Calculated properties

formula & symmetry & case & functional & result \\
\hline
CdZnSi2O6 & P3m1, No. 156 & - & PBEsol & calculated band gap 0.17 eV \\
Sc3AlO & Pm-3m, No. 221 & - & r²SCAN & volume 16.8 Å³/atom \\
NaAu3ZrTe4 & P-42m, No. 111 & biaxial ε∥ = -3.6%, (100) plane & r²SCAN & volume 29.6 Å³/atom \\
Sn2PbTe3 & C2/c, No. 15 & - & PBEsol & volume 31.7 Å³/atom \\